{"compound": "InBi3S6", "space_group": "R3m", "method": "strained cells' stresses (r2SCAN+rVV10)", "longitudinal elastic stiffness given to AMSET [GPa]": 59}
{"compound": "CdHgTeSe", "space_group": "R3m", "method": "HSE06+D3", "calculated direct band gap [eV]": 0.48, "crystallographic density Dx [g cm⁻³]": 7.05, "signed distance to the hull of all other phases (positive above) [meV/atom]": 39}
{"compound": "Ga5CuS8", "space_group": "C2", "method": "DFT-r2SCAN", "crystallographic density Dx [g cm⁻³]": 3.84, "signed distance to the hull of all other phases (positive above) [meV/atom]": -3, "E_coh per atom [eV per atom]": 3.77}
{"compound": "Hf4GeN3", "space_group": "P63/mmc", "method": "DFT-r2SCAN", "ρph(300 K) along the best-conducting direction (r2SCAN) [μΩ-cm]": 31.79}
{"compound": "AlCuTeS", "space_group": "Cc", "method": "DFT-HSE06", "enthalpy of formation [eV per atom]": -0.71}
{"compound": "FeB2 (iron diboride)", "space_group": "Pnma", "method": "DFT-HSE06", "calculated direct band gap [eV]": 1.40}
{"compound": "La2W3O12 (lanthanum(III) tungstate)", "space_group": "C2/c", "method": "Boltzmann equation in r2SCAN", "proportion of κL due to wave-like phonon tunnelling at 300 K (Boltzmann equation, r2SCAN) [%]": 21.31, "average phonon linewidth-to-frequency ratio at 300 K from the Boltzmann transport equation with r2SCAN [%]": 2.90}
{"compound": "MgAg2SiSe4", "space_group": "I-4", "method": "DFT-r2SCAN", "volume [Å³/atom]": 25.1}
{"compound": "Ga4CdAs4Se", "space_group": "R3m", "method": "DFT-HSE06", "calculated direct band gap [eV]": 1.11}
{"compound": "Fe13Ti7O30", "space_group": "P1", "method": "r2SCAN+U", "volume [Å³/atom]": 10.5}
{"compound": "Pb3Mn5V2O16", "space_group": "P-3m1", "method": "r2SCAN+U", "remark": "the magnetic order is undecided", "maximum magnetic moment on an individual atom [μB]": 4.07, "magnetization [T]": 0.68, "magnetic energy difference ΔE = E_other − EFM (lowest-energy other order) [meV per magnetic atom]": 0.0}
{"compound": "ZrCuTlS3", "space_group": "Cmcm", "method": "DFT-r2SCAN", "volume [Å³/atom]": 21.7}